DFT results

| Crystal | System | Functional | Remark | Shortest F–Hf bond length [Å] | Largest bonded F–Hf distance [Å] | d(F–Hf_ads) [Å] |
|---|---|---|---|---|---|---|
| fluorinated monoclinic HfO2(001), with 7.6 bridging F per nm² | surface F atom (bonded to 2 Hf, and to Hf of the adsorbate; 0.1 Å above the adsorbate-free surface's top heavy atom) beside intact adsorbed HfCl4, coverage 0.95 per nm² | r2SCAN+rVV10 | one of several forms of this termination; the surface is metastable, as it has a lower form | 2.17 | 2.20 | 2.49 |